Computed values

## orthorhombic tantalum oxide (Ta2O5) (Cmmm), (010) surface, 13.0 Å film
PBEsol results
γ_surf: 0.75 J m⁻²

## trigonal Al2 As1 P1(11-20) slab (P3m1), 6.0 Å film
PBE results
γ_surf: 0.76 J m⁻²

## LiBeAs (P4/nmm), (100) surface, 7.5 Å film
r²SCAN+D3(BJ) results
remark: doubtful: it includes the strain energy of another functional's geometry
γ_surf: 0.86 J m⁻²

## rhombohedral GeSb2Te4(10-11) slab, 7.5 Å film
PET-OMat-S (machine-learned potential) results
γ_surf: 0.16 J m⁻²

## NiAs-type VP(10-10) slab (P63/mmc), 5.3 Å film
PBEsol results
γ_surf: 1.87 J m⁻²

## trigonal hafnium zirconium nitride (HfZr2N3) (P-3m1), (10-10) surface, 11.2 Å film
r2SCAN results
remark: doubtful: it includes the strain energy of another functional's geometry
γ_surf: 2.50 J m⁻²

## ε-FeSi-type NiSi(001) slab, 4.5 Å film
PBEsol results
remark: doubtful: it includes the strain energy of another functional's geometry
γ_surf: 1.43 J m⁻²

## α-quartz SiO2(0001) slab (P3221), 16.4 Å film
PBEsol+D3(BJ) results
remark: doubtful: it includes the strain energy of another functional's geometry
γ_surf: 2.44 J m⁻²
experiment: SiO2 (quartz, P3121): mean surface energy 0.78 J/m² (powder)

## AlB2-type YB2(11-20) slab, 9.8 Å film
PET-OMat-S (machine-learned potential) results
γ_surf: 1.88 J m⁻²

## orthorhombic manganese vanadium phosphide (MnVP2) (Pmn21), (100) surface, 9.2 Å film
PBE results
remark: doubtful: it includes the strain energy of another functional's geometry
γ_surf: 2.00 J m⁻²

## tetragonal Zr-Au compound Zr2Au(100) slab (I4/mmm), 9.9 Å film
LDA results
remark: doubtful: it includes the strain energy of another functional's geometry
γ_surf: 2.06 J m⁻²

## β-AlPt(110) slab, 13.0 Å film
EAM (force field) results
γ_surf: 1.08 J m⁻²

## trigonal manganese platinum telluride (MnPtTe2) (P-3m1), (10-10) surface, 11.1 Å film
PBE results
γ_surf: 0.24 J m⁻²

## Y2BiO2 (I4/mmm), (100) surface, 7.8 Å film
LDA results
γ_surf: 1.22 J m⁻²

## monoclinic yttrium niobium oxide (YNbO4) (P2/c), (001) surface, 7.9 Å film
PW91 results
remark: doubtful: it includes the strain energy of another functional's geometry
γ_surf: 0.83 J m⁻²

## Co2NiSi6 (I4/mmm), (100) surface, 5.6 Å film
PET-OMAD-S (machine-learned potential) results
remark: doubtful: the cells may differ in a second way, such as a distortion that only some of them made, so their differences needn't come from the stated change
γ_surf: 1.82 J m⁻²

## WMo (Imma), (001) surface, 17.8 Å film
PET-OMat-S (machine-learned potential) results
γ_surf: 3.00 J m⁻²

## orthorhombic indium gallium phosphide (InGaP2) (Pmn21), (100) surface, 6.0 Å film
CHGNet 0.3.0 (machine-learned potential) results
γ_surf: 0.31 J m⁻²

## rhombohedral C1 Ge1 Pb2(11-20) slab (R3m), 6.6 Å film
PBEsol results
γ_surf: 0.91 J m⁻²

## FeSi-type OsSi(001) slab, 7.2 Å film
PBEsol results
remark: doubtful: it includes the strain energy of another functional's geometry
γ_surf: 2.87 J m⁻²

## PbSb2O6-type CaSb2O6 (P-31m), (11-20) surface, 8.0 Å film
r²SCAN+D4 results
remark: doubtful: it includes the strain energy of another functional's geometry
γ_surf: 1.63 J m⁻²

## ilmenite CoTiO3(0001) slab, 4.6 Å film
SevenNet-0 (machine-learned potential) results
γ_surf: 0.60 J m⁻²

## wurtzite AlN(10-10) slab (P63mc), 10.8 Å film
MACE-MPA-0 (machine-learned potential) results
γ_surf: 2.01 J m⁻²

## orthorhombic NiGe(100) slab (Pnma), 8.0 Å film
WC results
remark: doubtful: it includes the strain energy of another functional's geometry
γ_surf: 2.08 J m⁻²